DFT results

transition-state theory on PBE0-D3(BJ)//ωB97M-V gives the gas-phase reaction TiH4 + H2S → TiH3(SH) + H2 (remark: not checked against measurements; the reactants first form a complex; a lower saddle may have been missed; the barrier from the reactants' complex may be much higher; at the collision or kT/h limit) a log10 of the rate per molecule in s⁻¹ at a co-reactant partial pressure of 100 Pa and 200 °C of 6.9, a log10 of the rate per molecule in s⁻¹ at a co-reactant partial pressure of 100 Pa and 300 °C of 6.9 and a log10 of the rate per molecule in s⁻¹ at a co-reactant partial pressure of 100 Pa and 400 °C of 6.8.